With r2SCAN+rVV10, we obtain for C₆H₄KN₃O₃S (P2₁2₁2₁, No. 19) a valence-band separation Ev1 − Ev2 of 0.00 eV.

Calculations on Tl₂CaCdCl₆ (P4mm, No. 99) with r2SCAN+rVV10 yield a valence-band separation Ev1 − Ev2 of 0.00 eV.

Calculations on RbUO₃I (P2₁/m, No. 11) with r2SCAN+rVV10 yield a valence-band separation Ev1 − Ev2 of 0.00 eV.

Calculations on Ca₆Ge₂O (Fm3̄m, No. 225) with r2SCAN meta-GGA yield a valence-band separation Ev1 − Ev2 of 0.00 eV.

With r2SCAN meta-GGA, we obtain for Cu₂HgSiSeS₃ (Cm, No. 8) a valence-band separation Ev1 − Ev2 of 0.00 eV.

With r2SCAN meta-GGA, we obtain for K₂U₃O₈(IO₃)₄ (P1̄, No. 2) a valence-band separation Ev1 − Ev2 of 0.28 eV.

With r2SCAN+rVV10, we obtain for K3In2As3 (Cmce) a valence-band separation Ev1 − Ev2 of 0.00 eV.

Calculations on CaH₂Br₂ (P1̄, No. 2) with r2SCAN meta-GGA yield a valence-band separation Ev1 − Ev2 of 0.01 eV.

Calculations on RbLa(NH2)4 (C2/c) with r2SCAN meta-GGA yield a valence-band separation Ev1 − Ev2 of 0.07 eV.

With r2SCAN meta-GGA, we obtain for Rb₃Al₂H₉ (P6₃/mmc, No. 194) a valence-band separation Ev1 − Ev2 of 0.00 eV.

Calculations on AgCdGaTe3 (Cm) with r2SCAN+rVV10 yield a valence-band separation Ev1 − Ev2 of 0.32 eV.

With r2SCAN meta-GGA, we obtain for CsNd(SeO₃)₂ (C2/c, No. 15) a valence-band separation Ev1 − Ev2 of 0.00 eV.

Calculations on Rb₂LiBiCl₆ (Fm3̄m, No. 225) with r2SCAN+rVV10 yield a valence-band separation Ev1 − Ev2 of 0.56 eV.

With r2SCAN meta-GGA, we obtain for MgZnSnF₆ (P312, No. 149) a valence-band separation Ev1 − Ev2 of 2.11 eV.

Calculations on ZnIn₂GeO₆ (R3, No. 146) with r2SCAN meta-GGA yield a valence-band separation Ev1 − Ev2 of 0.00 eV.

With r2SCAN+rVV10, we obtain for C₂₀H₁₇NO₈S₂ (P1, No. 1) a valence-band separation Ev1 − Ev2 of 0.03 eV.

Calculations on KAg₂InCl₆ (R3, No. 146) with r2SCAN+rVV10 yield a valence-band separation Ev1 − Ev2 of 0.00 eV.

With r2SCAN meta-GGA, we obtain for Ag₅MgSbO₆ (P3̄1c, No. 163) a valence-band separation Ev1 − Ev2 of 0.00 eV.

With r2SCAN+rVV10, we obtain for RbScGeTe₃ (P2₁/m, No. 11) a valence-band separation Ev1 − Ev2 of 0.00 eV.

Calculations on Tl₃Y₂ScS₆ (C2/m, No. 12) with r2SCAN+rVV10 yield a valence-band separation Ev1 − Ev2 of 1.03 eV.

Calculations on FrPbBiCl₆ (P312, No. 149) with r2SCAN+rVV10 yield a valence-band separation Ev1 − Ev2 of 0.14 eV.

With r2SCAN meta-GGA, we obtain for SmH3 (P-3c1) a valence-band separation Ev1 − Ev2 of 1.51 eV.

With r2SCAN+rVV10, we obtain for BaAg₂Te₂ (P3̄m1, No. 164) a valence-band separation Ev1 − Ev2 of 0.00 eV.

With r2SCAN+rVV10, we obtain for C₁₆H₁₆N₂O₂S (P1̄, No. 2) a valence-band separation Ev1 − Ev2 of 0.01 eV.